With harmonic transition-state theory on r2SCAN+rVV10//rev-vdW-DF2, we obtain for the reaction Cu(hfac)2* → Cu(hfac)* + hfac* on Al-terminated θ-CuAl2(001) (hfac: hexafluoroacetylacetonate) (remark: the same calculation in rev-vdW-DF2 missed its lab check on barriers; it probably has a faster way to split) a log₁₀ of the forward rate constant kf (s⁻¹) at 200 °C of 6.5, a log₁₀ of the forward rate constant kf (s⁻¹) at 300 °C of 7.5, a log₁₀ of the forward rate constant kf (s⁻¹) at 400 °C of 8.2 and a log10 γ at 300 °C, γ = reaction probability per gas-surface collision of 0.0.
Calculations on Ir(CH2CHCH2)(CO)(a) → Ir(CH2CHCH2)(a) + CO(a), IrAl(110), Al/Ir termination with harmonic transition-state theory on optB88-vdW//rev-vdW-DF2 (remark: the same calculation in rev-vdW-DF2 missed its lab check on barriers) yield a log₁₀ of the forward rate constant kf (s⁻¹) at 200 °C of 6.4, a log₁₀ of the forward rate constant kf (s⁻¹) at 300 °C of 7.5, a log₁₀ of the forward rate constant kf (s⁻¹) at 400 °C of 8.2 and a log10 of the reverse rate coefficient in s⁻¹ per surface site at 300 °C, for unit coverages of the reacting species of 7.2.
Calculations on the reaction Al(CH3CH(CH2)CH3)3* + TiCpCl3* → Al(CH3CH(CH2)CH3)3Cl* + TiCpCl2* on Al-terminated γ-TiAl(110) with harmonic transition-state theory on r2SCAN+rVV10//rev-vdW-DF2 (remark: the same calculation in rev-vdW-DF2 missed its lab check on barriers; the energy of spin polarization is rev-vdW-DF2's; the program warned about an electronic state; a lower minimum lies just before the saddle; only an estimate, as no saddle converged; the slab's lower magnetic state isn't used) yield a log10 k_fwd (s⁻¹ per site, unit coverages) at 200 °C of 5.9, a log10 k_fwd (s⁻¹ per site, unit coverages) at 300 °C of 6.7 and a log10 k_fwd (s⁻¹ per site, unit coverages) at 400 °C of 7.3.
With harmonic transition-state theory on RPBE//rev-vdW-DF2, we obtain for splitting of chemisorbed CH3C(CH)N into adsorbed CH2C(CH)N and a hydrogen adatom on Si-terminated CoSi2(111) a log₁₀ of the forward rate constant kf (s⁻¹) at 200 °C of 0.1, a log₁₀ of the forward rate constant kf (s⁻¹) at 300 °C of 2.2, a log₁₀ of the forward rate constant kf (s⁻¹) at 400 °C of 3.7 and a log10 of the reverse rate coefficient in s⁻¹ per surface site at 300 °C, for unit coverages of the reacting species of 7.0.
Calculations on the reaction Ru(chd)(CO)3* → Ru(chd)(CO)2* + CO* on Ru(0001) precovered with 7.5 O per nm² (1.59 nm² cell, chd: 1,3-cyclohexadiene) with harmonic transition-state theory on r2SCAN+rVV10//rev-vdW-DF2 (remark: the same calculation in rev-vdW-DF2 missed its lab check on clean surfaces' barriers; may be too fast, as any rise to the separated fragments isn't counted) yield a log₁₀ of the forward rate constant kf (s⁻¹) at 200 °C of 9.4, a log₁₀ of the forward rate constant kf (s⁻¹) at 300 °C of 10.0, a log₁₀ of the forward rate constant kf (s⁻¹) at 400 °C of 10.5 and a log10(reaction probability per collision from the gas) at 300 °C, site blocking by the layer ignored of 0.0.
With harmonic transition-state theory on RPBE//rev-vdW-DF2, we obtain for the decomposition of adsorbed Ta(NH)Br2 to adsorbed Ta(NH)Br and adsorbed Br on the nitrogen-terminated (10-11) face of ε-TaN (remark: the saddle is mainly another motion than the bond's breaking) a log₁₀ of the forward rate constant kf (s⁻¹) at 200 °C of 5.7, a log₁₀ of the forward rate constant kf (s⁻¹) at 300 °C of 6.9, a log₁₀ of the forward rate constant kf (s⁻¹) at 400 °C of 7.7 and a log10 of the reverse rate coefficient in s⁻¹ per surface site at 300 °C, for unit coverages of the reacting species of 4.4.
Calculations on the reaction CH3C(CH2)N* → CH3C(CH)N* + H* on Al-terminated Al3Ta(110) with harmonic transition-state theory on rev-vdW-DF2 (remark: this method missed its lab check on barriers) yield a log₁₀ of the forward rate constant kf (s⁻¹) at 200 °C of 0.1, a log₁₀ of the forward rate constant kf (s⁻¹) at 300 °C of 2.3, a log₁₀ of the forward rate constant kf (s⁻¹) at 400 °C of 3.9 and a log10 of the reverse rate coefficient in s⁻¹ per surface site at 300 °C, for unit coverages of the reacting species of 4.3.
With harmonic transition-state theory on r2SCAN+rVV10//rev-vdW-DF2, we obtain for Si2H6* + Cl* → SiH3SiH2* + HCl* on Si-terminated RhSi(011) (MnP-type, b < a < c) (remark: the same calculation in rev-vdW-DF2 missed its lab check on barriers; a lower minimum lies just before the saddle; further bonds break past the saddle) a log10 k_fwd (s⁻¹ per site, unit coverages) at 200 °C of 1.3, a log10 k_fwd (s⁻¹ per site, unit coverages) at 300 °C of 3.3 and a log10 k_fwd (s⁻¹ per site, unit coverages) at 400 °C of 4.8.
With harmonic transition-state theory on r2SCAN+rVV10//rev-vdW-DF2, we obtain for the reaction CH2CHC* + O* → CH2CC* + OH* on Ir(211) (remark: the same calculation in rev-vdW-DF2 missed its lab check on barriers) a log10 k_fwd (s⁻¹ per site, unit coverages) at 200 °C of -4.7, a log10 k_fwd (s⁻¹ per site, unit coverages) at 300 °C of -1.5, a log10 k_fwd (s⁻¹ per site, unit coverages) at 400 °C of 0.7 and a log10 of the reverse rate coefficient in s⁻¹ per surface site at 300 °C, for unit coverages of the reacting species of -3.3.
Calculations on the reaction SiCl2I2* → SiCl2I* + I* on Si-terminated tetragonal MoSi2(112) with harmonic transition-state theory on r2SCAN+rVV10//rev-vdW-DF2 (remark: the same calculation in rev-vdW-DF2 missed its lab check on barriers; an adsorbate has partly split) yield a log₁₀ of the forward rate constant kf (s⁻¹) at 200 °C of 10.6, a log₁₀ of the forward rate constant kf (s⁻¹) at 300 °C of 11.0 and a log₁₀ of the forward rate constant kf (s⁻¹) at 400 °C of 11.2.
With harmonic transition-state theory on rev-vdW-DF2, we obtain for the reaction SiFI2* → SiI2* + F* on Si/Ti-terminated C54-TiSi2(131) (axes a < b < c) (remark: this method missed its lab check on barriers; the barrier may be far too high, as the path may not begin at the reactant's lowest pose; further bonds break past the saddle) a log₁₀ of the forward rate constant kf (s⁻¹) at 200 °C of 7.3, a log₁₀ of the forward rate constant kf (s⁻¹) at 300 °C of 8.3, a log₁₀ of the forward rate constant kf (s⁻¹) at 400 °C of 8.9 and a log10 of the reverse rate coefficient in s⁻¹ per surface site at 300 °C, for unit coverages of the reacting species of 7.8.
With harmonic transition-state theory on RPBE//rev-vdW-DF2, we obtain for the reaction Ta((CH3)3CN)* → Ta(CH3C(CH2)(CH3)N)* + H* on Si-terminated TaSi2(10-12) (remark: the barrier may be too low, as DFT didn't follow the whole path) a log₁₀ of the forward rate constant kf (s⁻¹) at 200 °C of 4.0, a log₁₀ of the forward rate constant kf (s⁻¹) at 300 °C of 5.6, a log₁₀ of the forward rate constant kf (s⁻¹) at 400 °C of 6.7 and a log10 of the reverse rate coefficient in s⁻¹ per surface site at 300 °C, for unit coverages of the reacting species of 4.1.
Calculations on Mo(CH2CHCH2)(CO)(ads) → Mo(CH2CHCH2)(ads) + CO(ads) on Mo(111) with harmonic transition-state theory on RPBE//rev-vdW-DF2 (remark: the saddle has no imaginary mode on a rigid slab) yield a log₁₀ of the forward rate constant kf (s⁻¹) at 200 °C of 12.5, a log₁₀ of the forward rate constant kf (s⁻¹) at 300 °C of 12.5, a log₁₀ of the forward rate constant kf (s⁻¹) at 400 °C of 12.6 and a log10 of the reverse rate coefficient in s⁻¹ per surface site at 300 °C, for unit coverages of the reacting species of 10.1.
With harmonic transition-state theory on optB88-vdW//rev-vdW-DF2, we obtain for splitting of chemisorbed SiBr4 into adsorbed SiBr3 and a bromine adatom on Si-terminated Mo3Si(110) (remark: the same calculation in rev-vdW-DF2 missed its lab check on barriers; DFT didn't follow the whole path) a log₁₀ of the forward rate constant kf (s⁻¹) at 200 °C of 11.5, a log₁₀ of the forward rate constant kf (s⁻¹) at 300 °C of 11.7, a log₁₀ of the forward rate constant kf (s⁻¹) at 400 °C of 11.9, a log10 of the reverse rate coefficient in s⁻¹ per surface site at 300 °C, for unit coverages of the reacting species of -2.4 and a log10 γ at 300 °C, γ = reaction probability per gas-surface collision of 0.0.
Calculations on SiHCH2CHCH2* → SiCH2CHCH2* + H* on Co/Si-terminated CoSi(100) with harmonic transition-state theory on RPBE//rev-vdW-DF2 yield a log₁₀ of the forward rate constant kf (s⁻¹) at 200 °C of 10.5, a log₁₀ of the forward rate constant kf (s⁻¹) at 300 °C of 11.0, a log₁₀ of the forward rate constant kf (s⁻¹) at 400 °C of 11.4 and a log10 of the reverse rate coefficient in s⁻¹ per surface site at 300 °C, for unit coverages of the reacting species of 12.8.
Calculations on splitting of chemisorbed CH2NH into adsorbed CH2N and a hydrogen adatom on Si-terminated Mo5Si3(110) with harmonic transition-state theory on RPBE//rev-vdW-DF2 yield a log₁₀ of the forward rate constant kf (s⁻¹) at 200 °C of -1.2, a log₁₀ of the forward rate constant kf (s⁻¹) at 300 °C of 1.4, a log₁₀ of the forward rate constant kf (s⁻¹) at 400 °C of 3.2, a log10 of the reverse rate coefficient in s⁻¹ per surface site at 300 °C, for unit coverages of the reacting species of -0.4 and a log10 γ at 300 °C, γ = reaction probability per gas-surface collision of -5.4.